Calculated properties

According to B2GP-PLYP-D3(BJ)//ωB97X-D3(BJ), the gas-phase dissociative ionization e⁻ + WCl5(OEt) → WCl5⁺ + OEt + 2 e⁻ (remark: not checked against measurements; a structure keeps a stray imaginary mode) has a thermochemical onset at 0 K of 11.53 eV.